| Formula | Symmetry | Theory | r2SCAN BTE coherent share of κ_lat at 300 K [%] | Highest-to-lowest directional ratio of lattice thermal conductivity κ_l at 300 K obtained by solving the BTE with r2SCAN force constants | Smallest principal value of the lattice thermal conductivity tensor at 300 K from r²SCAN with van der Waals interactions [W/mK] | Mean relative phonon linewidth at 300 K (dispersion-corrected r2SCAN) [%] | κ_l,avg (300 K, phonon BTE, r2SCAN) [W/mK] |
|---|---|---|---|---|---|---|---|
| IrSbSe4 | C2/m, no. 12 | Boltzmann equation in r2SCAN+rVV10 | 0.36 | 16.67 | 1.548 | 0.5 | 16.95 |